DFT results

When Ga<sub>i</sub> in HfO<sub>4</sub>Zn<sub>2</sub> in C2/m is calculated with r2SCAN, against HSE06's band edges, the donor level below the CBM is 0.40 eV and the acceptor transition level relative to the valence band maximum is 4.15 eV.